Formula, Symmetry, Case, Functional, Remark, γ_surf [J/m²]
(10-10)-oriented hexagonal BaRh2In surface, P6_3/mmc, 12.0 Å slab, DFT-HSE06, doubtful: it includes the strain energy of another functional's geometry, 1.09